Crystal & Symmetry & Case & Functional & Remark & Result \\
\hline
In3P2As & P3m1 & - & r2SCANh & - & computed widest band gap in the vicinity of the Fermi level 1.186 eV; computed HOMO-LUMO energy gap ΔEHL 1.186 eV \\
W3S5Se & Cm & 2D sheet, 1L & PBE+D3(BJ) & doubtful & ionization potential (IP) 5.42 eV \\
BaZnSbF & P4/nmm & lithium dopant on a zinc site, substituted fraction x = 1/8 & PBE & - & ΔE_sub -0.72 eV \\
(101) Th2Al surface & I4/mcm & 9.0 Å thick film & PBEsol & - & γ_surf 1.40 J/m2 \\
Si2CN4 & Aea2 & (100) surface, 8.3 Å film & LDA & doubtful: it includes the strain energy of another functional's geometry & γ_surf 1.51 J/m2 \\
Sc3InGa2N6 & P3m1 & - & B3LYP & - & computed widest band gap in the vicinity of the Fermi level 2.626 eV; computed HOMO-LUMO energy gap ΔEHL 2.626 eV \\
SnGeSeTe & R3m & (11-20) surface, 8.4 Å film & HSE06@PBE & - & computed min. direct gap 1.088 eV \\
Ga5BP6 & P3m1 & neutral boron on the gallium site (site 2 of 5), 36-site supercell, all Δμ = 0 relative to the elemental phases & rev-vdW-DF2 & doubtful: it includes the strain energy of another functional's geometry & formation energy 0.39 eV \\